Simulation summary

When SnTa4C2Se (P-6m2, no. 187) is calculated with SevenNet-0 (machine-learned potential), the ΔH_f is -0.57 eV per atom.
We ran MS-PBEl on CuCaF6 (C2/m, no. 12) (remark: doubtful: it includes the strain energy of another functional's geometry) and found that its ΔH_f is -2.01 eV per atom.